According to r²SCAN ΔSCF, an O atom (neighbours In at 2.11 Å (which has 5 O), In at 2.12 Å (5 O), In at 2.13 Å (5 O); 2.81 Å from the defect) at an O vacancy (charge 0; the missing O was bonded to 1 In, 1 Ga and 1 Zn; nearest metals Ga at 1.7 Å, Zn at 1.8 Å, In at 2.4 Å, Zn at 3.2 Å and In at 3.4 Å) in amorphous InGaZnO4 (remark: not checked against measurements; a learned potential made the glass) has a core-electron binding energy shift ΔCEBE of O 1s from the O mean in the defect-free film of -0.16 eV.